Computed values

* CsMg4Mn6O15 (Im-3m): r²SCAN+U L* 38, a* 0.00, CIE 1976 b* coordinate -14, chroma C* 14
* BaF8GdNa2 (I-4m2): r2SCAN magnetization M 0.50 μ_B/atom
* NpHfS4 (C2/m): r²SCAN+rVV10 shifted to the HSE06 gap refractive index in the long-wavelength limit 2.56, high-frequency dielectric constant ε_∞ 6.56, optical constant n at 589 nm 2.77, long-wavelength Δn 0.374, birefringence at 589 nm 0.474, E_onset (direct absorption, α = 1/μm) 2.56 eV
* C17H10BrNO4 (P21): r²SCAN+rVV10 shifted to the HSE06 gap refractive index in the long-wavelength limit 1.83, high-frequency dielectric constant ε_∞ 3.35, optical constant n at 589 nm 1.89, long-wavelength Δn 0.127, birefringence at 589 nm 0.155, Abbe coefficient 17
* ZrTi4Cu (P4/mmm): r2SCAN imaginary part of the dielectric constant due to interband transitions at 0.5 eV 85, imaginary part of the dielectric constant due to interband transitions at 0.75 eV 57, imaginary part of the dielectric constant due to interband transitions at 1 eV 50, imaginary part of the dielectric constant due to interband transitions at 1.25 eV 40, imaginary part of the dielectric constant due to interband transitions at 1.5 eV 34, imaginary part of the dielectric constant due to interband transitions at 2 eV 23
* CaGeMg (P-62m): r2SCAN bulk modulus K 51 GPa
* Bi3In5S12 (C2/m): r2SCAN average electron effective mass 0.93 m₀
* C24H30Fe4O14 (P-1): r²SCAN+rVV10 shortest H–C bond length 1.09 angstrom, shortest C–O bond length 1.24 angstrom, shortest Fe–O bond length 1.96 angstrom
* Au2InSc3 (P4/mmm): r2SCAN imaginary part of the dielectric constant due to interband transitions at 0.5 eV 52, imaginary part of the dielectric constant due to interband transitions at 0.75 eV 27, imaginary part of the dielectric constant due to interband transitions at 1 eV 20, imaginary part of the dielectric constant due to interband transitions at 1.25 eV 18, imaginary part of the dielectric constant due to interband transitions at 1.5 eV 16, imaginary part of the dielectric constant due to interband transitions at 2 eV 13
* O8Ti5 (P1): r²SCAN+U average electron effective mass 16.00 m₀
* As2HgO8Zr (C2/m): HSE06 calculated E_g 4.71 eV
* Al5GaTi6 (P2/m): r2SCAN (ρλ)_max (worst transport axis) 18.0 ×10⁻¹⁶ Ω m²
* AuCa2NNi (P4/mmm): r2SCAN spectral reflectance R(λ) at 450 nm 43 %, spectral reflectance R(λ) at 550 nm 51 %, spectral reflectance R(λ) at 633 nm 52 %, spectral reflectance R(λ) at 650 nm 52 %
* NiGaBO4 (Cmcm): r²SCAN+U volume 8.9 Å³ per atom
* Ca2Ir3Rh (R-3m): r2SCAN calcium 3d density of states at the Fermi energy per eV per calcium atom 0.079, rhodium 4d density of states at the Fermi energy per eV per rhodium atom 0.92, iridium 5d density of states at the Fermi energy per eV per iridium atom 0.98
* CaMgPt2P2 (Pmc21): r2SCAN bulk modulus K 110 GPa
* La4CoNi (P21/m): r2SCAN L* 81, a* 0.00, CIE 1976 b* coordinate 2, chroma C* 2
* GeNi4Sb (Cmcm): r2SCAN imaginary part of the dielectric constant due to interband transitions at 0.5 eV 82, imaginary part of the dielectric constant due to interband transitions at 0.75 eV 66, imaginary part of the dielectric constant due to interband transitions at 1 eV 43, imaginary part of the dielectric constant due to interband transitions at 1.25 eV 35, imaginary part of the dielectric constant due to interband transitions at 1.5 eV 29, imaginary part of the dielectric constant due to interband transitions at 2 eV 15
* C16H18Cs2N4O12V2 (P-1): r²SCAN+rVV10 mean Cs Bader volume 35.1 Å³, mean V Bader volume 7.5 Å³, mean C Bader volume 9.7 Å³, mean O Bader volume 17.4 Å³, mean N Bader volume 13.3 Å³, mean H Bader volume 4.3 Å³
* AuHgRbS2 (P2/c): r²SCAN+rVV10 unsigned quadrupole coupling constant (QCC) of S 4.90 MHz, max. NQR freq. (S) 2.65 MHz
* Rb4Au2BiSb (Amm2): r²SCAN+SOC magnitude of the valence-band spin splitting 34 meV, valence-band spin-splitting strength α_v 0.16 eV Å, spin splitting Δ_CB 0.00 meV, linear spin-splitting coefficient of the conduction band 0.12 eV Å
* Ba2LiPt (R3m): r²SCAN+rVV10 mean Li Bader volume 3.8 Å³, mean Ba Bader volume 46.7 Å³, mean Pt Bader volume 46.5 Å³
* RuV6W (Amm2): r2SCAN magnetization M 0.07 μ_B/atom
* Au2CaF12 (P-4m2): r²SCAN+rVV10 electron occupation of the 5d subshell per gold atom 7.9, DOS-weighted average of E − E_VBM over occupied Au 5d states -5.25 eV, electron occupation of the 2p subshell per fluorine atom 5.5, DOS-weighted average of E − E_VBM over occupied F 2p states -2.37 eV
* Fe3PtTi4 (P4/mmm): r2SCAN L* 76, a* 1, CIE 1976 b* coordinate 5, chroma C* 5
* Ag2TiZn4 (Cmmm): r2SCAN unscreened Drude ħω_p 5.07 eV, smallest eigenvalue of the unscreened plasma frequency tensor 4.93 eV, lowest plasmon frequency 11.86 eV, plasmonic figure of merit −ε′/ε″ at 633 nm 0.21, opaque-surface solar absorptance α_sol 35 %, fraction of daylight transmitted by a 10-nm-thick film 15 %
* Fe2I8NaRb (P-3): r²SCAN+U+rVV10 density-of-states mass of conduction electrons 13 m₀, 300 K effective density of conduction-band states N_C 1.1e+21 cm^-3, ΔE to next CB (same spin) 0.00 eV, effective mass of a hole (m*_h) 4.1 m₀, m_h* (DOS) 5.2 m₀, N_v at room temperature 3e+20 cm^-3
* Cs2AgPdBr5 (P4/mmm): r²SCAN+SOC magnitude of the valence-band spin splitting 0.00 meV, valence-band spin-splitting strength α_v 0.00 eV Å, spin splitting Δ_CB 0.00 meV, linear spin-splitting coefficient of the conduction band 0.00 eV Å
* Al2AuFe (P4/mmm): r2SCAN density of states at the Fermi level 0.24 per eV per atom
* SrRh2H7 (Cmmm): r2SCAN imaginary part of the dielectric constant due to interband transitions at 0.5 eV 8.3, imaginary part of the dielectric constant due to interband transitions at 0.75 eV 7.1, imaginary part of the dielectric constant due to interband transitions at 1 eV 6.5, imaginary part of the dielectric constant due to interband transitions at 1.25 eV 4.4, imaginary part of the dielectric constant due to interband transitions at 1.5 eV 4.9, imaginary part of the dielectric constant due to interband transitions at 2 eV 7.0
* Ag5Ga7Y (Imm2): r2SCAN volume 17.9 Å³ per atom
* L21 Au2InMn: r2SCAN electron occupation of the 5d subshell per gold atom 9.7, occupied Au 5d band center relative to the Fermi level -5.17 eV, electron occupation of the 3d subshell per manganese atom 5.5, occupied Mn 3d band center relative to the Fermi level -3.59 eV, electron occupation of the 5s subshell per indium atom 1.4, occupied In 5s band center relative to the Fermi level -6.50 eV